Computed values

Crystal  Symmetry  Theory  Shear modulus G [GPa]  Modulus of elasticity in tension [GPa]  measured
W2N  I41/amd  r2SCAN+rVV10  113  309  W2N (fcc, Fm-3m): Young's modulus 295 GPa (film, 298 K, nanoindentation)